[r2SCAN+rVV10] rock salt GaN with Mg on 25% of the cation sites and Sn on 25% of the cation sites, stress-free, one quasi-random Ga24Mg12Sn12N48 cell (remark: not checked against measurements): lattice parameter a = 4.346 Å
[r2SCAN meta-GGA] bare MgO(100) surface, one impact of a neutral 35 eV Ar atom, incident normally, aim point 0.1 Å from the uppermost atom, O, path passing top-level O at 0.09 Å and Mg 2.1 Å below the top at 0.10 Å, slab at 0 K, at the instant the projectile feels the largest force (remark: not checked against measurements; one trajectory, not a mean): potential energy relative to the slab at rest and the projectile at infinity = 12.30 eV
[HSE06 on r2SCAN geometries] amorphous In-Ga-Zn oxide (In:Ga:Zn = 3:2:1), O atom (neighbours Ga at 1.93 Å (which has 4 O), In at 2.17 Å (5 O), In at 2.19 Å (5 O), In at 2.20 Å (5 O); 3.79 Å from the defect) at an O vacancy holding one H (charge +1; as H on metal; the missing O was bonded to 3 In; nearest metals In at 2.0 Å, In at 2.5 Å, In at 3.2 Å, In at 3.3 Å and Ga at 3.5 Å) (remark: such values missed their lab check; a learned potential made the glass): electric quadrupole coupling constant C_Q of the O-17 nucleus = -2.31 MHz, quadrupolar asymmetry = 0.75
[r2SCAN+rVV10] Janus monolayer Si2SeTe of SnS type with Si–Se in the top sublayer and Si–Te in the bottom sublayer, optimized from a polar starting geometry (remark: not checked against measurements; another form is lower than the polar one): minimum bond length d(Si–Se) for Si in 5-fold coordination = 2.41 Å, longest Si–Se bond length (5-fold coordinated Si) = 3.43 Å, minimum bond length d(Si–Te) for Si in 5-fold coordination = 2.67 Å, longest Si–Te bond length (5-fold coordinated Si) = 3.26 Å
[DFT (PBEsol)] non-polar orthorhombic (Pbcn) Hf0.75Zr0.25O2 with Sc on 12.5% of the cation sites and compensating vacancies on 3.12% of the O sites, stress-free, one quasi-random Hf21Zr7Sc4O62 cell (remark: not checked against measurements): short lattice constant of the pseudocubic cell = 4.950 Å, bpc (apc ≤ bpc ≤ cpc) = 5.200 Å, maximum pseudocubic lattice parameter = 5.642 Å
[RPBE//rev-vdW-DF2] SiHCl2 adsorbed on (112)-oriented, Si-terminated tetragonal WSi2 after prior adsorption of 12.9 O atoms/nm², 1.24 nm² of surface per periodic cell (remark: the same calculation in rev-vdW-DF2 missed its lab check on clean surfaces; the surface itself rearranges; may include a further rebuilding of the surface): formation energy taking HCl(g), SiH4(g) and H2(g) as reference states = -0.90 eV
[HSE06 on r2SCAN geometries] amorphous phase of In-Ga-Zn-O with 10:1:1 cation stoichiometry, In atom (bonded to 5 O; 2.76 Å from the defect) at an O vacancy (charge +2; the missing O was bonded to 4 In; nearest metals In at 2.2 Å, In at 2.4 Å, In at 2.7 Å, In at 2.8 Å and In at 3.5 Å) (remark: such values missed their lab check, which had only other elements; a learned potential made the glass): ¹¹⁵In quadrupole coupling C_Q (eQV_zz/h) = 342 MHz
[harmonic transition-state theory on r2SCAN+rVV10//rev-vdW-DF2] *HCOOH → *COOH + *H on Rh(111) predosed with fluorine to 9.9 atoms nm⁻², 1.01 nm² of surface per periodic cell (remark: the same calculation in rev-vdW-DF2 missed its lab check on clean surfaces' barriers; the barrier may be too high, as the path starts above the reactants' lowest state; any barrier to entering the layer is left out; the slab's lower magnetic state isn't used): log10 γ (reaction probability per gas-phase collision with the surface, no blocking by the layer, 300 °C) = -0.1
[DD-r2SCAN] HfZrO4 (space group Pc), Sc on Hf's site next to a vacancy of O, an ordered alloy, in its lowest form at each charge (remark: not checked against measurements): relaxation volume (charge state -1, electron reservoir at the VBM) = -1.1 Å^3, defect relaxation volume in charge state -1 at EF = E_CBM = -3.3 Å^3, dE_f/dε_∥ ((001) biaxial strain, tension positive, charge state -1, EF = E_VBM) = 3 meV/%, first derivative of the defect formation energy with respect to tensile strain, [100] uniaxial stress, q = -1, Fermi level pinned at the top of the valence band = 27 meV/%
[TASK on r2SCAN geometries] InGaZnO4 (space group R3m) doped with 1.4×10²¹ cm⁻³ Mn on 11.1% of the Zn sites, crystal with separate Ga and Zn layers, neutral dopants in a periodic supercell, undoped r2SCAN lattice parameters, without SOC (remark: not checked against measurements): net magnetic moment per dopant = 5 μ_B, Mn magnetic moment = 4.56 μ_B, magnetization on the sites adjacent to Mn = 0.09 μ_B
[HSE06 on r2SCAN geometries] a-GaZnO (Ga:Zn = 2:1), O atom (bonded to 1 Ga and 2 Zn; 2.82 Å from the defect) at an O vacancy (charge +2; the missing O was bonded to 2 Ga and 1 Zn; nearest metals Ga at 1.8 Å, Zn at 2.3 Å, Ga at 2.4 Å, Ga at 3.1 Å and Ga at 3.1 Å) (remark: such values missed their lab check; a learned potential made the glass): electric quadrupole coupling constant C_Q of the O-17 nucleus = 4.53 MHz
[harmonic transition-state theory on optB88-vdW//rev-vdW-DF2] surface reaction CH3C(O)2CHC(CH2)O* + O* ⟶ CH3C(O)2CC(CH2)O* + OH* on the Mo(111) slab (remark: the same calculation in rev-vdW-DF2 missed its lab check on barriers): log10 of the forward rate constant in s⁻¹ at 200 °C, per site at unit coverages = -3.9, log10 of the forward rate constant in s⁻¹ at 300 °C, per site at unit coverages = -0.9, log10 of the forward rate constant in s⁻¹ at 400 °C, per site at unit coverages = 1.2, log10 of the reverse rate coefficient in s⁻¹ per surface site at 300 °C, for unit coverages of the reacting species = 3.7
[r2SCAN+rVV10] InAs (001) (beta2(2x4) reconstruction, otherwise clean), reaction H2(g) + Cl* → H* + HCl(g) (exchange with a surface group; the molecule's H atom bonds to the surface group's Cl atom, and the rest of the molecule stays on the surface) at a surface In atom at the trench's edge, neighbouring As site occupied by H, cell area 2.96 nm² (remark: not checked against measurements): binding energy before reaction (negative if bound) = -0.07 eV, net reaction energy including product desorption, from separated reactants to separated products = 1.25 eV, reaction energy to the adsorbed product state, referenced to the separated reactants, before desorption = 0.94 eV, desorption energy of the volatile product = 0.32 eV
[r2SCAN meta-GGA] amorphous Ga-Zn oxide (Ga:Zn = 1:5), Zn atom (bonded to 4 O at 1.92 to 2.06 Å), defect-free, quenched sample 7 (remark: such values missed their lab check; a learned potential made the glass): ⁶⁷Zn quadrupolar coupling constant C_Q = -12.6 MHz, quadrupolar asymmetry = 0.73
[LAK on r2SCAN geometries] a-InGaO (In:Ga = 2:1), In atom (with a share of the trapped electrons; neighbours O at 2.18, 2.24 and 2.31 Å; nearest metal Ga at 3.09 Å; 2.82 Å from the defect) at interstitial H (charge -1; as a hydroxyl; nearest metals Ga at 2.3 Å, In at 2.4 Å, In at 2.5 Å, In at 2.7 Å and In at 2.8 Å) (remark: such values missed their lab check, which had only other elements; a learned potential made the glass; it may ionize in a larger cell; metals trap two of the electrons, and in HSE06 such forms are almost never as stable as charge +1): ¹¹⁵In quadrupole coupling C_Q (eQV_zz/h) = -328 MHz, quadrupolar asymmetry = 0.33
[r2SCAN+rVV10] OH-terminated amorphous Al2O3 (7.2 OH nm⁻²), band of the O-H stretch of OH bonded to Al and Hf (one mode per cell) at the reacting site after the step O-H* + HfCl4 → O-HfCl3* + HCl, cell covering 1.1 square nanometres (remark: one small patch, and a learned potential made the glass; other bonds also changed, which the equation doesn't show; the product may have lower forms): d_avg of the bonds involved in the stretching mode = 0.960 Å, Cartesian force constant of the bonded pair projected onto the bond axis = 50.1 eV/Å²